Simulation summary

Task: estimate the r²SCAN result for Ti5S4 (I4/m, No. 87).
Answer: density 4.12 g/cm³, formation energy with respect to competing phases 84 meV per atom, cohesive energy 5.34 eV atom⁻¹ and electronic density of states at the Fermi level N(EF) 0.82 per eV per atom